Formula  Space group  System  Theory  Remark  Surface energy σ [J/m²]
(100)-oriented YSc15Mo8O48 surface  Fmm2, #42  -  r²SCAN  -  0.90
MoCr7  R-3m  (21-31) surface, no spin  r²SCAN  -  3.64
Al3BN4  Cm  (11-1) surface  r²SCAN  -  1.91
(211)-oriented Cd2SnGeP4 surface  I-4, #82  -  r2SCAN+rVV10  -  0.89
Ca4Sb2Te  Fd-3m  (100) surface  r2SCAN+rVV10  may be polar  0.69
Y4TiN4  R-3m  (10-14) surface  r²SCAN  -  1.24
Zr5Sb3S  P63/mcm  (11-22) surface  PBEsol  -  1.22
(10-1)-oriented Ti2FeRu4RhB2 surface  P2/m, #10  -  r²SCAN  -  2.66
(331)-oriented pyrochlore Cd2Sb2O7 surface  -  -  r²SCAN  may be polar  1.69
(13-41)-oriented WSi15N32 surface  R-3, #148  -  r²SCAN  -  2.66
(131)-oriented Er3InS6 surface  Cmc2_1, #36  -  r²SCAN  -  0.66
(110)-oriented Ta3Co3C surface  Fd-3m, #227  -  r²SCAN  -  2.80
AgCdAlTe3  Cm  (100) surface  r²SCAN  may be polar  0.33
Li4Pd3Ga  R3m  (11-20) surface  r²SCAN  -  0.97
(111)-oriented Cu9Al27BiAs17Se18 surface  Pmm2, #25  -  r²SCAN  may be polar  0.80
(0001)-oriented ZnSn(BO3)2 surface  R-3, #148  -  r²SCAN  may be polar  2.23
SbAsS3  Pnma  (102) surface  r2SCAN+D4  -  0.23
Ti2HgN  P63/mmc  (20-21) surface  PBEsol  -  1.86
(011)-oriented MnCo5Ga6 surface  Immm, #71  -  r²SCAN  -  1.62
(11-1)-oriented BaCrTeO6 surface  C2, #5  -  r²SCAN  may be polar  0.64
(10-10)-oriented AuInO2 surface  P6_3/mmc, #194  -  r²SCAN  -  0.82
(10-11)-oriented CaAl5 surface  P6/mmm, #191  -  r2SCAN+rVV10  -  1.02
(131)-oriented Ti3SnO surface  Cmcm, #63  -  r²SCAN  -  1.44
BiCu3S3  P212121  (011) surface  r2SCAN+rVV10  -  0.55